First-principles data

GaGe14VO32 (space group No. 8) | HSE | calculated electronic band gap Eg with SOC included 1.89 eV
PdSn7F32 (space group P4/mmm) | HSE | calculated electronic band gap Eg with SOC included 2.51 eV
Li4Re4O7SeF16 (space group No. 6) | HSE | calculated electronic band gap Eg with SOC included 2.20 eV
AlGe14VO32 (space group No. 65) | HSE | calculated electronic band gap Eg with SOC included 2.48 eV